We ran r2SCAN+D3(BJ) on Al_{Zn} in ordered Cd0.25Hg0.5Zn0.25S (R3m) (1 in 4) (remark: doubtful: it includes the strain energy of another functional's geometry) and found that its energy of substitution is 0.1 eV.
When HfTaGe (Pnma) is calculated with MACE-MPA-0 (machine-learned potential), the bulk modulus is 182 GPa.
When Rb_{Ba} in BaAg2BiAs (P4/nmm) (1 in 8) is calculated with DFT (r2SCAN), the lattice parameter along the a axis is 4.734 Å, the lattice parameter c is 11.75 Å, the mean dopant–neighbour distance over the 17 closest atoms is 3.712 Å and the volume change per atom is 0.102 %.
We ran rev-vdW-DF2 on the (100) surface of RuPS (P21/c) (5.3 Å film) (remark: doubtful: the gap is so narrow that the bands may be crossed or inverted) and found that its computed smallest direct gap is 0.059 eV.
When a (001) film of BaSnBi2 (about 9 Å thick (on the ordered crystal's own axes)) is calculated with DFT (r2SCAN), the computed bandgap is 0.0 eV.
When the (110) surface of CrB-type YGe (11.8 Å film) is calculated with optB88-vdW (remark: doubtful: it includes the strain energy of another functional's geometry), the surface energy γ is 1.6 J/m^2.
When Sn_{Sb} (next to 3 Ag) in Ba2AgAuSb2 (P-6m2) (1 in 8) is calculated with rVV10 (remark: doubtful: it includes the strain energy of another functional's geometry), the energy of substitution is 0.9 eV.
When L12 NbRu3 (Pm-3m) is calculated with LAK, the N(E) within ~0.4 eV of E_F is 1.122 states/eV per atom.
When AsS2 (P-3m1) is calculated with DFT (LDA), the computed bandgap is 0.0 eV.
We ran r2SCAN+D4 on the (100) surface of ordered Mg0.5Zn0.5O (Pmma) (19.1 Å film) and found that its surface energy γ is 1.1 J/m^2.
We ran HSE03 on Pb_{Pt} in L12 TiPt3 (1 in 24) and found that its N(E) within ~0.4 eV of E_F is 0.698 states/eV per atom.
We ran DFT (r2SCAN) on Zr2IrNi3Si4 (P-4m2) and found that its lattice parameter along the a axis is 3.845 Å and its lattice parameter c is 9.434 Å.
We ran DFT (LDA) on Ru3RhPt2 (P3m1) and found that its N(E) within ~0.2 eV of E_F is 1.107 states/eV per atom.
We ran DFT (r2SCAN) on the (11-20) surface of FrKCl2 (R-3m) (11.7 Å film) and found that its electron affinity χ is 1.1 eV.
We ran DFT (r2SCAN) on the (010) surface of Ti2Nb2CN3 (C2/m) (7.6 Å film) and found that its surface energy γ is 2.9 J/m^2.
We ran mBEEF on the (100) surface of SrO3 (Aea2) (14.7 Å film) (remark: doubtful: it includes the strain energy of another functional's geometry) and found that its surface energy γ is 0.5 J/m^2.
We ran DFT (r2SCAN) on Te_{S}⁰ in a sheet of In3Ga3STe5 (60-atom cell, from the pure elements) and found that its ΔE_f is 0.4 eV.
When the (010) surface of Ca2LaTaO6 (C2/m) (8.8 Å film) is calculated with DFT (r2SCAN) (remark: doubtful: the cells may differ in a second way, such as a distortion that only some of them made, so their differences needn't come from the stated change), the E_vac − E_VBM is 6.2 eV.
We ran AM05 on ordered Cu2GeTe2.5Se0.5 (P1) (remark: doubtful: it includes the strain energy of another functional's geometry) and found that its formation energy is 0.0 eV per atom.
When P_{Ge} (site 2 of 3) in Ge2Si (C2221) (1 in 32) is calculated with DFT (r2SCAN), the energy of substitution is 0.5 eV.
When the (101) surface of V5Cr4Zn (P4/mmm) (5.7 Å film) is calculated with r2SCAN+rVV10, the electron work function is 3.9 eV.
We ran SevenNet-0 (machine-learned potential) on ordered Ga0.6Al0.4P0.6Sb0.4 (Imm2) and found that its G_Hill is 25.36 GPa, its modulus of elasticity (Hill average) is 66.84 GPa, its VRH Poisson's ratio is 0.318, its Vickers hardness H_V from an empirical formula is 3.830 GPa, its isotropic aggregate V_P is 4.764 km/s and its polycrystalline transverse sound velocity is 2.462 km/s.
When a neutral Mg-on-Au antisite (3-fold site) in MgAuP (P3m1) (24-atom cell, from the pure elements) is calculated with DFT (r2SCAN), the ΔE_f is -0.5 eV.
We ran DFT-PBEsol on Cl_{Se} (next to 2 Cu and 2 Rh) in Cu2RhSe4 (P2/m) (1 in 16) and found that its N(E) within ~0.4 eV of E_F is 0.389 states/eV per atom.
We ran SevenNet-l3i5 (machine-learned potential) on V_{O}⁰ (2-fold site) in ordered Ba0.5Ca0.5TaO3 (P4/mmm) (30-atom cell, from the pure elements) (remark: doubtful: a label or description may not fit the structure that was computed) and found that its ΔE_f is 4.5 eV.
When SrMg2Bi2 (C2/m) is calculated with DFT (r2SCAN), the formation energy is -0.7 eV per atom.
When neutral antisite vanadium on the Ga sublattice (site 1 of 2) in V12Ga3Sn (Pmmm) (32-atom cell) is calculated with hybrid DFT (HSE06), the N(E) within ~0.4 eV of E_F is 0.900 states/eV per atom.
When CdHg3ZnTe5 (R3m) is calculated with PET-OMat-S (machine-learned potential), the mean atomic volume is 35 A^3/atom.
When Ba_{La} in LaScGeO5 (C2/c) (1 in 4) is calculated with AM05, the net μ_spin per cell is 0.998 μ_B and the largest on-site spin moment is 0.578 μ_B.
When Cu_{Au}⁰ (site 1 of 2) in Au3Cu5Sn8 (P-3m1) (48-atom cell) is calculated with DFT (r2SCAN), the average outward relaxation of the first-neighbor shell around the defect is -0.089 Å and the largest displacement magnitude among host-lattice atoms is 0.098 Å.
We ran DFT-PBEsol on the (101) surface of Ru4CuAl5 (P4/m) (11.0 Å film) and found that its surface energy γ is 2.8 J/m^2.
We ran BEEF-vdW on the (010) surface of Pt5Cu (Cmmm) (17.4 Å film) and found that its computed bandgap is 0.0 eV.